{"compound": "Hf5N2Zr2", "space_group": "#12", "system": "oxygen substituting for nitrogen (O_N), 1 out of 8", "method": "vdW-DF2", "remark": "doubtful: it includes the strain energy of another functional's geometry", "substitution energy [eV]": -2.2}
{"compound": "(001)-oriented Si6TiV2 surface", "space_group": "#21", "system": "19.1 Å thick film", "method": "DFT-r2SCAN", "density of electronic states g(E) within roughly 0.2 eV on either side of the Fermi level [states/eV per atom]": 0.485}
{"compound": "(110)-oriented Fe4Hf5Nb surface", "space_group": "#123", "system": "8.8 Å thick film", "method": "DFT-PBEsol", "density of electronic states g(E) within roughly 0.2 eV on either side of the Fermi level [states/eV per atom]": 0.962}
{"compound": "Br6CaIn2Pb", "space_group": "#146", "method": "DFT-HSE06", "calculated energy band gap [eV]": 3.9}